Q: What does mBEEF give for Ta substituting for Hf (site 2 of 2) in Hf4ZrS10 (P-3m1) (1 in 12) (remark: doubtful: the moment doesn't fit the electron count, so bands are partly filled on this k-mesh)?
A: The computed maximum gap around the Fermi energy is 0.926 eV and the computed occupied-unoccupied gap is 0.000 eV.